First-principles data

Nb6CN2 [P-31m, no. 162] | r2SCAN | atomic volume: 13.6 Å³/atom
W2S3Se [Cm, no. 8], isolated sheet, 2-layer | PBE+D3(BJ) (remark: doubtful) | E_vac − E_CBM: 4.38 eV
MoSSe [P-3m1], sheet, 2 layers | PBE | valence band maximum below the vacuum level: 4.58 eV
Nb3W5Se8S8 [P1, no. 1] | vdW-DF-C09 | calculated band gap Eg: 0.00 eV
ferroelectric LiTaO3 | LDA | C44: 102.5 GPa | Poisson's ratio (Hill): 0.225 | polycrystalline P-wave velocity: 5.886 km/s | transverse acoustic velocity vT in polycrystalline form: 3.508 km/s | θD^el: 533.8 K [experiment: C44 = 94 GPa (single crystal, 298 K, constant field), Poisson's ratio = 0.207 (trigonal, 298 K, Hill average of measured adiabatic single-crystal elastic constants), longitudinal speed of sound = 6.19 km/s (acoustic velocity for backward Brillouin scattering), transverse speed of sound = 3.514 km/s (trigonal, 298 K, Hill average of single-crystal elastic constants), Debye temperature = 504 K (single crystal, from elastic constants, tantalum-rich crystal, from measured elastic constants)]
IrO2 [P42/mnm], W substituting for Ir, 1 in 8 | LDA | D(E) averaged from about 0.4 eV below to about 0.4 eV above EF: 0.459 states/eV per atom
SnPt3S2Se6 [P2/m], sheet, 2 layers | PBE+D3(BJ) | calculated lowest direct bandgap: 0.889 eV
IrPtGeSi [Pmn21, no. 31] | PBEsol | atomic volume: 15.1 Å³/atom
Si3GeO8 [C2, no. 5] | PBE | atomic volume: 15.3 Å³/atom
Al3FeCo [Cm, no. 8] | PBE | net spin moment: 0.43 μB per atom
Ti2CO [R-3m] | MACE-MPA-0 (machine-learned potential) | bulk modulus K: 213 GPa
Al2S3 [R-3c], (0001) surface, 5.4 Å film | r2SCAN | E_vac − E_CBM: 3.80 eV
(10-10)-oriented Li5Al4 surface [P-3m1, no. 164], 7.7 Å thick film | PBEsol | surface formation energy: 0.98 J/m2
berndtite (SnS2) [P-3m1, no. 164], isolated sheet, 3-layer | optB86b-vdW | E_vac − E_CBM: 5.38 eV [experiment: SnS2 (P-3m1): electron affinity = 4.16 eV (single crystal, 300 K, slight surface contamination, possible band bending, XPS and IPES)]
(100)-oriented SnSi2 surface [I41/amd, no. 141], H-terminated 6.1 Å slab | HSEsol | E_vac − E_CBM: 3.39 eV
CoCu [R-3m], (11-20) surface, 6.1 Å film | PBEsol | surface formation energy: 2.31 J/m2
GeSSe, isolated sheet | PBEsol | electron work function: 5.82 eV
3R-NbS2 [R3m], sheet, 2 layers | RPBE | electron work function: 6.01 eV
HfZr2TiSi4 [Pm] | r2SCAN | cell parameter a: 5.223 Å | cell length b: 3.748 Å | c-axis lattice parameter: 6.866 Å | ∠(a, c) of the conventional cell: 90.43 °
Zr5Ge3 [P63/mcm, no. 193], Ga atom occupying a Ge lattice site, 8.33% Ga substitution | PBE | D(E) averaged from about 0.4 eV below to about 0.4 eV above EF: 0.554 states/eV per atom
HfZr4O10 [I4/m, no. 87], neutral Hf-on-Zr antisite, 45-atom cell, μi = μi(pure element) | MACE-MPA-0 (machine-learned potential) | formation enthalpy: -0.60 eV
Li2GaAlO4 [C2/m], (010) surface, 4.3 Å film | PBE+D3 | valence band maximum below the vacuum level: 5.25 eV
(110)-oriented zinc-blende GaAs surface [F-43m, no. 216], 10.2 Å thick film | HSE06@PBE | calculated band gap Eg: 1.47 eV [experiment: bulk GaAs (sphalerite, F-43m): band gap = 1.42 eV (298 K)]
Au3CuSn4 [P2/m, no. 10] | PBEsol | bulk modulus K: 90 GPa
TaMoS3Se [P3m1, no. 156], neutral Mo-on-Se antisite, 24-atom supercell | vdW-DF-C09 | D(E) averaged from about 0.4 eV below to about 0.4 eV above EF: 0.452 states/eV per atom
HfTiS4 [Pc, no. 7] | PBE | atomic volume: 19.4 Å³/atom
TiTaSi4 [F222], (110) surface, 8.2 Å film | LDA | surface formation energy: 2.80 J/m2
wurtzite AlN, neutral N self-interstitial, N-rich chemical potentials, 36 atoms per supercell, biaxial ε∥ = -0.5% in (0001) | WC (remark: doubtful: it includes the strain energy of another functional's geometry) | formation enthalpy: 4.91 eV
1T-HfS2 [P-3m1, no. 164], Cl atom occupying a S lattice site, -3% (0001) epitaxial strain, dopant fraction 1/18 | PBE (remark: doubtful: it includes the strain energy of another functional's geometry) | substitutional energy: -0.30 eV
AlBN2 [P3m1, no. 156], Pb atom occupying an Al lattice site, 1 of 9 replaced | LDA (remark: doubtful: it includes the strain energy of another functional's geometry) | substitutional energy: 8.74 eV
ScAlN2 [Pmmn, no. 59] | PET-OMat-S (machine-learned potential) | formation energy per atom: -1.54 eV atom⁻¹
Sn4Ge8Se3STe8 [P3m1] | PBE | formation energy per atom: -0.20 eV atom⁻¹